[r2SCAN] InSn (P-6m2), 1 + 1 superlattice (remark: doubtful: the k-mesh, or the interpolation on it, may be too coarse): mean distance to the nearest neighbour = 3.322 Å, lattice constant a = 3.322 Å, lattice constant c = 5.589 Å
[r2SCAN] SnIr3 (Pm-3m) (remark: doubtful): mean distance to the nearest neighbour = 2.801 Å
[r2SCAN] Ag (Im-3m) (remark: doubtful): mean distance to the nearest neighbour = 2.832 Å